First-principles data

formula & case & functional & remark & isotropic hyperfine coupling to arsenic-75 [MHz] & ⁷⁵As anisotropic hyperfine constant b (A∥ = a + 2b) [MHz] \\
\hline
gallium arsenide (GaAs) & As vacancy (VAs), charge +2, spin 1/2, about C3v symmetry, nucleus: As with 4 Ga at 2.45 to 2.46 Å, 6.03 Å from the atom with the most spin, mean of 6 alike & HSE06 hybrid DFT & this charge is never the stable one; the isotropic part lacks core polarization; in a test radical the isotropic part was over 25% off the all-electron value & 16.3 & 1.18 \\
4H-silicon carbide & C vacancy neighboring an As substitutional on Si (VC–AsSi), 4H polytype, charge 0, spin 1/2, on the hexagonal site of Si and the quasi-cubic site of C, about Cs symmetry, nucleus: As with 3 C at 1.97 to 2.01 Å, part of the defect, 3.07 Å from the atom with the most spin & DD-PBE0 on HSE06 geometries & the isotropic part lacks core polarization & 21.0 & -6.34 \\